* W15MnB16 (C2): r2SCAN meta-GGA rigidity modulus 203 GPa, Young modulus 510 GPa
* tetragonal ThCo2Sn2 (#129): r2SCAN meta-GGA total magnetic moment per atom 0.0 μB/atom
* Co2CuGe2 (Pnma): r2SCAN meta-GGA weighted surface energy γ̄ (Wulff shape) 1.27 J/m2, largest {hkl} Wulff area fraction 37 %, Wulff shape flatness 1.04, elongation of the crystal's equilibrium form 1.217, equilibrium crystal shape (ECS) sphericity Ψ 0.93, formation energy of a 5 nm nanoparticle 0.175 eV per atom
* cubic BaSr15Ge16O48 (#225): r2SCANh calculated Eg^SOC 1.91 eV, density 6.41 g/cm³, energy relative to competing phases 91 meV/atom
* wurtzite-derived Mg2SbN3 (#36): HSE06+D3 calculated Eg^dir 2.90 eV, calculated Eg^SOC 2.91 eV, density 4.52 g/cm³, energy relative to competing phases 89 meV/atom
* rhombohedral Mg2CdWO6 (#146): HSE06 hybrid DFT formation energy -2.2 eV per atom
* PSe (Pbcn): HSE06 hybrid DFT calculated Eg^dir 1.70 eV
* La4AuCl3 (R-3m), neutral Cl vacancy: r2SCAN+rVV10 total magnetic moment change ΔM upon vacancy formation 0.00 Bohr magnetons